Compound  Space group  System  Functional  Remark  Result  measured
TiPt2Se6  P-3m1  -  PBE+D3(BJ)  -  DOS within ~0.4 eV of EF 0.298 states/eV per atom  -
In4 S3 Te3  P1, #1  -  PBEsol  doubtful  static dielectric constant ε0 14  -
alpha-Ta2C  P-3m1  neutral Ta vacancy, under -1.5% of biaxial strain in the (0001) plane, 27-atom cell, C-rich  PBEsol  -  defect formation energy 4.3 eV  -
Ge1 Rh1(001) slab  Pnma, #62  12.9 Å slab  PBE  -  workfunction 4.5 eV  -
anatase-type ZrO2(001) slab  -  5.3 Å slab  PBE  -  electron affinity 2.3 eV  ZrO2 (phase not stated): electron affinity = 2.4 eV
C3 Nb2 Ta1(001) slab  I4/mmm, #139  20.0 Å slab  PET-OMat-S (machine-learned potential)  -  γ_surf 1.2 J/m²  -
Al2 In1 N4 Sc1  P3m1, #156  neutral scandium on the aluminum site (site 2 of 2), pure-element reservoirs, 32-atom supercell  PET-OMat-S (machine-learned potential)  -  defect formation energy -0.7 eV  -
As3 Ga2 In1(100) slab  Imm2, #44  10.2 Å slab  r²SCAN+D3(BJ)-ATM  -  electron affinity 4.0 eV  -
Ge3 N8 Si3  R3, #146  neutral missing silicon atom, calculated in a cell of 28 atoms  PBEsol  doubtful  largest single-site spin moment (m_max) 0.261 Bohr magnetons  -
B2NP  R3m  -  PBE  doubtful: it includes the strain energy of another functional's geometry  ΔHf -0.4 eV/atom  -
Bi4 Ge1 Sn1 Te8  C2/m, #12  isolated sheet, 1 monolayer  rev-vdW-DF2  -  electron band mass 0.10 m_0  -
Cd3ZnTe2Se2  Amm2  -  PET-OMAD-S+D3(BJ) (machine-learned potential)  -  transverse elastic wave velocity in the polycrystal 1.599 km/s; Debye temperature from elastic constants 175.6 K  -
Mo3 Ta1 W2  Cmm2, #35  -  EAM (force field)  without LO-TO splitting  highest optical phonon frequency at Γ 271 cm^-1  -
C54-TiSi2(010) slab  -  6.1 Å slab  PBE  -  workfunction 4.7 eV  TiSi2 (Fddd): work function = 3.95 eV
Cd1 Hg1 S1 Se1  R3m, #160  -  PET-OMAD-S (machine-learned potential)  -  ΔHf -0.4 eV/atom  -
6H-CdI2  P-3m1  sheet, 1 layer  LDA  -  VBM depth below vacuum 6.3 eV  -
β-tin Si(001) slab  -  7.9 Å slab  PBEsol  doubtful: it includes the strain energy of another functional's geometry  γ_surf 1.1 J/m²  Si (Fd-3m): surface energy = 1.24 J/m²
Hf1 Pd1 Si1  -  (001)-oriented film, ~11 Å thick, outermost Si replaced by Ni  PBEsol  -  DOS within ~0.2 eV of EF 0.688 states/eV per atom  -
Ru2GeSi  P21  -  PBEsol  -  shortest interatomic distance 2.400 Å  -
Li3AgPCl  R3m  (11-20) surface, 7.1 Å film  PBEsol  -  VBM depth below vacuum 4.4 eV  -
CsCl-type LiHg  -  silver substitutional on mercury, on 1 of 16 sublattice sites  MACE-MPA-0 (machine-learned potential)  -  substitution energy 0.3 eV  -
GeSi5N8  Pm  neutral Si vacancy (site 2 of 5), 28-atom cell  PBE  -  calculated maximum gap around the Fermi energy 3.240 eV; calculated E_gap (HOMO-LUMO) 0.000 eV  -
Al1 B1 P4 Sc2  Cm, #8  -  r²SCAN  -  shear modulus (VRH average) 23.66 GPa; isotropic Young's modulus in the Voigt–Reuss–Hill (VRH) scheme 64.80 GPa; maximum zone-centre vibrational frequency of the computational cell 541.7 cm^-1; VRH Poisson's ratio 0.369; longitudinal wave velocity of the polycrystalline aggregate 6.492 km/s; transverse elastic wave velocity in the polycrystal 2.956 km/s  -
Al5As4Sb  Cm  S substituting for As (site 1 of 4), 1 in 12  r²SCAN  doubtful  total spin magnetic moment of the cell 0.046 Bohr magnetons; largest single-site spin moment (m_max) 0.001 Bohr magnetons  -
Y3GaO6  R3  -  SevenNet-l3i5 (machine-learned potential)  -  ΔHf -3.0 eV/atom  -
Au2 Bi1 Sn1  P-6m2, #187  -  PBE  -  lattice parameter along the a axis 4.544 Å; c-axis lattice parameter 5.658 Å; mass per unit volume 11.84 g/cm^3; mean NN distance 2.878 Å; avg. distance from Au to its 8 NNs 2.943 Å  -
Co2 Si2 Zr1  I4/mmm, #139  -  PBE  -  DOS within ~0.2 eV of EF 0.501 states/eV per atom  -
Mo1 W1(010) slab  Cmmm, #65  4.4 Å slab  LDA (VWN)  -  DOS within ~0.2 eV of EF 1.053 states/eV per atom  -
Cd1 Hg1 Te2(11-20) slab  P3m1, #156  9.1 Å slab  PET-OMAD-S (machine-learned potential)  -  γ_surf 0.2 J/m²  -
wurtzite GaSb(11-20) slab  P63mc, #186  6.6 Å slab  SevenNet-0 (machine-learned potential)  -  γ_surf 0.3 J/m²  -
As4 Ga3 In3 Sb2  Cm, #8  -  optB88-vdW  doubtful: it includes the strain energy of another functional's geometry  ΔHf -0.2 eV/atom  -
MgCd2O3  Cm  -  PBE  -  cell volume per atom 15 Å^3/atom  -